Computed values

Task: estimate the BEEF-vdW result for ordered Ta₁.₅Nb₁.₅Co₂Cu [I4/mmm, #139] (remark: doubtful: it includes the strain energy of another functional's geometry).
Answer: mixing enthalpy with respect to P4/mmm Ta₃Co₂Cu and P4/mmm Nb₃Co₂Cu 0.428 meV atom⁻¹

Task: estimate the r2SCAN result for the (11-20) surface of Hg2ZnSTe2 [P3m1] (4.4 Å film).
Answer: mean nearest-neighbour (NN) spacing 2.520 angstrom, distance between the top and bottom atomic planes of the slab 3.072 angstrom and shortest interatomic distance d_min 2.266 angstrom